Computed values

CuAlO(AsO4) (P21/c); r2SCAN meta-GGA; Cu 3d orbital occupancy per atom 9.2; occupied Cu 3d band center relative to the valence band maximum -1.66 eV; Al 3p orbital occupancy per atom 0.7; occupied Al 3p band center relative to the valence band maximum -4.25 eV; As 4s orbital occupancy per atom 0.5; occupied As 4s band center relative to the valence band maximum -9.50 eV
K2CuAl3F12 (R-3m, No. 166); r2SCAN meta-GGA; K 3p orbital occupancy per atom 6.0; occupied K 3p band center relative to the valence band maximum -15.10 eV; Cu 3d orbital occupancy per atom 9.9; occupied Cu 3d band center relative to the valence band maximum -0.31 eV; Al 3p orbital occupancy per atom 0.5; occupied Al 3p band center relative to the valence band maximum -9.04 eV
Ti6GeC3 (P21/m); r2SCAN meta-GGA; Ti 3d orbital occupancy per atom 2.8; mean energy of the filled titanium 3d states measured from the Fermi level -2.18 eV; Ge 4s orbital occupancy per atom 1.5; mean energy of the filled germanium 4s states measured from the Fermi level -8.85 eV; Ge 4p orbital occupancy per atom 3.2; mean energy of the filled germanium 4p states measured from the Fermi level -2.81 eV
Rh4Sn3Te (Pm, No. 6); r2SCAN meta-GGA; Rh 4d orbital occupancy per atom 8.5; mean energy of the filled rhodium 4d states measured from the Fermi level -2.49 eV; Sn 5s orbital occupancy per atom 1.4; mean energy of the filled tin 5s states measured from the Fermi level -7.71 eV; Sn 5p orbital occupancy per atom 2.5; mean energy of the filled tin 5p states measured from the Fermi level -3.35 eV
Zn2In2O5 (R3m, No. 160); r2SCAN meta-GGA; O 2p orbital occupancy per atom 5.1; occupied O 2p band center relative to the valence band maximum -2.29 eV
Hf3WAl8 (R3m, No. 160); r2SCAN meta-GGA; Hf 5d orbital occupancy per atom 3.2; mean energy of the filled hafnium 5d states measured from the Fermi level -2.34 eV; W 5d orbital occupancy per atom 5.2; mean energy of the filled tungsten 5d states measured from the Fermi level -2.29 eV; Al 3p orbital occupancy per atom 2.3; mean energy of the filled aluminum 3p states measured from the Fermi level -4.51 eV
Y2Ag3ScS6 (C2/m, No. 12); r2SCAN meta-GGA; Ag 4d orbital occupancy per atom 9.8; occupied Ag 4d band center relative to the valence band maximum -3.23 eV; Y 4d orbital occupancy per atom 1.8; Sc 3d orbital occupancy per atom 1.6; S 3p orbital occupancy per atom 4.9; occupied S 3p band center relative to the valence band maximum -2.71 eV
TaRh2 (I41/amd, No. 141); r2SCAN meta-GGA; Ta 5d orbital occupancy per atom 3.7; mean energy of the filled tantalum 5d states measured from the Fermi level -3.52 eV; Rh 4d orbital occupancy per atom 8.2; mean energy of the filled rhodium 4d states measured from the Fermi level -3.39 eV
Cr3P2 (Pnma, No. 62); r2SCAN meta-GGA; Cr 3d orbital occupancy per atom 5.1; mean energy of the filled chromium 3d states measured from the Fermi level -2.32 eV; P 3p orbital occupancy per atom 3.8; mean energy of the filled phosphorus 3p states measured from the Fermi level -4.37 eV
C17H16N2O5 (Cc, No. 9); r²SCAN+rVV10; N 2p orbital occupancy per atom 2.5; occupied N 2p band center relative to the valence band maximum -6.76 eV
Fe2Sc3B2N3 (I4/mmm, No. 139); r2SCAN meta-GGA; Fe 3d orbital occupancy per atom 6.8; mean energy of the filled iron 3d states measured from the Fermi level -2.55 eV; Sc 3d orbital occupancy per atom 1.5; mean energy of the filled scandium 3d states measured from the Fermi level -3.66 eV; B 2p orbital occupancy per atom 2.4; mean energy of the filled boron 2p states measured from the Fermi level -4.61 eV
KNaTcBr6 (P-31c, No. 163); r²SCAN+rVV10; K 3p orbital occupancy per atom 6.0; occupied K 3p band center relative to the valence band maximum -12.05 eV; Tc 4d orbital occupancy per atom 5.3; occupied Tc 4d band center relative to the valence band maximum -2.59 eV; Br 4p orbital occupancy per atom 5.4; occupied Br 4p band center relative to the valence band maximum -1.49 eV